Formula & Method & Minimum distance across the interface d$_{min}$ [Å] & Interface dipole [eV] \\
\hline
Na(100)/CuFeO$_2$(01-12) interface & r2SCAN+rVV10 & 2.25 & -2.10 \\
Ta(110)/Ba$_2$ZnN$_2$(110) interface & r2SCAN+rVV10 & 1.96 & 2.99 \\
Ti$_3$AlN(100)/AlSb(100) interface & r2SCAN+rVV10 & 2.58 & -0.482 \\
MgAg(110)/BaSrTi$_2$O$_6$(100) [perovskite (110)] interface & r2SCAN+rVV10 & 1.92 & 0.338 \\